Calculated properties

formula	symmetry	theory	remark	highest zone-center phonon [cm-1]
InBi3Te4	I4/mmm	PBEsol	without LO-TO splitting	102
La2CaP	R-3m	PBEsol	without LO-TO splitting	277
ZnCd2SeTe2	Cm	Stillinger-Weber (force field)	without LO-TO splitting	293
VBaF6	R-3m	PBEsol	without LO-TO splitting	606